Simulation summary

- bare Cu(100) slab, reaction Hf(NEtMe)4 → Hf(NEtMe)3* + NEtMe* (Hf(NEtMe)4 = tetrakis(ethylmethylamido)hafnium), 1.01 nm² cell: r²SCAN+rVV10 (remark: crowded by its periodic images) Bader charge of the reacting Cu atom at the transition state 0.06 e, Bader charge of the reacting Hf atom at the transition state 2.28 e, Bader charge of the reacting N atom at the transition state -1.17 e
- Cu2O(100) with 5.6 bridging OH/nm² (model of native copper oxide), reaction Ru(EtCp)2 → C14H17Ru* + H* (by C-H scission, and then H2O leaves to the gas; Ru(EtCp)2 = bis(ethylcyclopentadienyl)ruthenium) at a full inhibitor layer of acetylacetone (enol) (bound by Hacac + OH* → C5H7O2* + H2O; 2.8 per nm²), 1.43 nm² cell: r²SCAN+rVV10 Bader charge of the reacting Cu atom at the transition state 0.61 e, Bader charge of the reacting O atom at the transition state -1.20 e, Bader charge of the reacting C atom at the transition state -0.41 e, Bader charge of the reacting H atom at the transition state 0.39 e